Calculated properties

Crystal & Space group & Theory & Calculated onset above band gap [eV] & Onset of direct absorption at 10 per μm [eV] & Direct absorption at 589 nm [per μm] & Efficiency of an ideal solar cell 0.5 μm thick by direct absorption [%] \\
\hline
tetragonal GdCdSbO & No. 129 & r²SCAN shifted to the HSE06 gap & 0.72 & 2.06 & 9.6 & 14.1 \\
orthorhombic GePSe & No. 52 & r²SCAN+rVV10 shifted to the HSE06 gap & 0.28 & 2.87 & 0.00 & 11.2 \\
orthorhombic Mn$_{2}$O(PO$_{4}$) & No. 58 & r²SCAN+U shifted to the HSE06 gap & 0.00 & 1.82 & 18 & 24.9 \\
orthorhombic Cs$_{2}$LiAlSb$_{2}$ & No. 72 & r²SCAN+rVV10 shifted to the HSE06 gap & 0.38 & 2.51 & 3.7 & 19.6 \\
CaNiPdO4 & Imma & r²SCAN+U shifted to the HSE06 gap & 0.64 & 3.37 & 0.30 & 10.8 \\
tetragonal BiCu$_{2}$AlSe$_{4}$ & No. 121 & r²SCAN+rVV10 shifted to the HSE06 gap & 0.92 & 2.30 & 5.4 & 10.2 \\
In6SnTe10 & C2 & r²SCAN+rVV10 shifted to the HSE06 gap & 0.30 & 2.27 & 6.7 & 23.3 \\
Ge3H & R-3m & r²SCAN+rVV10 shifted to the HSE06 gap & 0.89 & 2.11 & 9.6 & 12.8 \\